Simulation summary

α-aluminum oxide (space group R$\bar{3}$c), Zr-Ca pair (ZrAl–CaAl), charge +1, spin 1/2, about C1 symmetry, nucleus: O with 4 Al at 1.86 to 1.98 Å, 2.61 Å from the atom with the most spin by HSE06 → ¹⁷O Fermi contact term -3.19 MHz, axial component of the ¹⁷O hyperfine tensor, (A∥ − A$_{iso}$)/2 -4.31 MHz, ¹⁷O C$_Q$ 2.17 MHz, EFG asymmetry parameter η 0.54, net unpaired spin inside the atomic Voronoi polyhedron 0.022 electrons, s contribution to the site's PAW-sphere spin magnetisation 0.001 electrons
beta-gallium(III) oxide (space group C2/m), Be-Be pair (BeGa–BeGa), charge -1, spin 1/2, on the Ga site with 4 O at a mean 1.84 Å and the Ga site with 4 O at a mean 1.84 Å, about Cs symmetry, nucleus: O with 2 Be at 1.81 Å and 1 Ga at 2.12 Å, with the most spin by r²SCAN on HSE06 geometries (remark: in a test radical the isotropic part was over 25% off the all-electron value) → ¹⁷O Fermi contact term -111 MHz, axial component of the ¹⁷O hyperfine tensor, (A∥ − A$_{iso}$)/2 -125 MHz
zircon (ZrSiO$_4$), H-Al pair (H$_{\mathrm{i}}$–Al$_{\mathrm{Si}}$), charge +1, spin 1/2, about C1 symmetry, nucleus: O with 1 Al at 1.81 Å and 2 Zr at 2.23 to 2.34 Å, with the most spin by DD-PBE0 on HSE06 geometries → ¹⁷O Fermi contact term -49.0 MHz, axial component of the ¹⁷O hyperfine tensor, (A∥ − A$_{iso}$)/2 -126 MHz, ¹⁷O C$_Q$ -14.7 MHz, net unpaired spin inside the atomic Voronoi polyhedron 0.849 electrons
ferroelectric orthorhombic hafnia, La incorporated on the Hf sublattice (LaHf), charge +1, spin 1, about C1 symmetry, nucleus: O with 1 O at 2.08 Å and 4 Hf at 2.20 to 2.30 Å, 6.36 Å from the atom with the most spin by DD-PBE0 on HSE06 geometries (remark: a lower, rearranged state exists; the defect's images may have set the spin's place; the electron may be partly the host's own) → ¹⁷O Fermi contact term -32.6 MHz, axial component of the ¹⁷O hyperfine tensor, (A∥ − A$_{iso}$)/2 -31.5 MHz, ¹⁷O C$_Q$ -6.12 MHz, net unpaired spin inside the atomic Voronoi polyhedron 0.383 electrons
baddeleyite (zirconium dioxide), Si-Al pair (SiZr–AlZr), charge 0, spin 1/2, about C1 symmetry, nucleus: O with 1 Si at 1.64 Å, 1 Al at 2.00 Å and 1 Zr at 2.23 Å, 4.25 Å from the atom with the most spin by PBEsol on HSE06 geometries (remark: a lower, rearranged state exists) → ¹⁷O Fermi contact term -3.05 MHz, axial component of the ¹⁷O hyperfine tensor, (A∥ − A$_{iso}$)/2 -5.99 MHz, ¹⁷O C$_Q$ 2.65 MHz, net unpaired spin inside the atomic Voronoi polyhedron 0.036 electrons
argutite (germania), N-As pair (NO–AsGe), charge +1, spin 1/2, about Cs symmetry, nucleus: O with 1 As at 1.85 Å and 2 Ge at 1.94 Å, 2.43 Å from the atom with the most spin by r²SCAN on HSE06 geometries (remark: in a test radical the isotropic part was over 25% off the all-electron value) → ¹⁷O Fermi contact term 5.15 MHz, axial component of the ¹⁷O hyperfine tensor, (A∥ − A$_{iso}$)/2 -1.88 MHz
α-quartz SiO2 (space group P3221), Zr on Si's site next to interstitial O, charge +1, spin 1/2, about C1 symmetry, nucleus: O with 1 O at 1.31 Å and 1 Zr at 2.32 Å, part of the defect and with the most spin by PBEsol on HSE06 geometries → ¹⁷O Fermi contact term -21.2 MHz, axial component of the ¹⁷O hyperfine tensor, (A∥ − A$_{iso}$)/2 -98.8 MHz, ¹⁷O C$_Q$ 15.6 MHz, net unpaired spin inside the atomic Voronoi polyhedron 0.589 electrons
zircon-type hafnium silicate, Sc incorporated on the Hf sublattice (ScHf), charge +1, spin 1, about C1 symmetry, nucleus: O with 1 Si at 1.71 Å, 1 Sc at 2.29 Å and 1 Hf at 2.40 Å, with the most spin by DD-PBE0 on HSE06 geometries (remark: a lower, rearranged state exists) → ¹⁷O Fermi contact term -24.5 MHz, axial component of the ¹⁷O hyperfine tensor, (A∥ − A$_{iso}$)/2 -61.5 MHz, ¹⁷O C$_Q$ -13.5 MHz, net unpaired spin inside the atomic Voronoi polyhedron 0.813 electrons
ordered Hf$_{0.5}$Zr$_{0.5}$O$_2$ (space group Pc), Co incorporated on the Hf sublattice (CoHf), polar orthorhombic phase, Hf and Zr in alternate (001) planes, charge -3, spin 1, about C1 symmetry, nucleus: O with 2 Zr at 1.97 to 2.04 Å, 1 Co at 2.02 Å and 1 Hf at 2.88 Å, 2.02 Å from the atom with the most spin by HSE06 → ¹⁷O Fermi contact term -11.2 MHz, axial component of the ¹⁷O hyperfine tensor, (A∥ − A$_{iso}$)/2 -2.19 MHz, net unpaired spin inside the atomic Voronoi polyhedron 0.006 electrons, s contribution to the site's PAW-sphere spin magnetisation 0.002 electrons, p-orbital spin population in the atom's PAW sphere 0.013 electrons
rutile (titanium dioxide), F-F pair (FO–FO), charge +1, spin 1/2, about C1 symmetry, nucleus: O with 3 Ti at 1.90 to 2.03 Å, 2.03 Å from the atom with the most spin by r²SCAN on HSE06 geometries (remark: this charge is never the stable one; in a test radical the isotropic part was over 25% off the all-electron value) → ¹⁷O Fermi contact term 3.55 MHz, axial component of the ¹⁷O hyperfine tensor, (A∥ − A$_{iso}$)/2 -1.47 MHz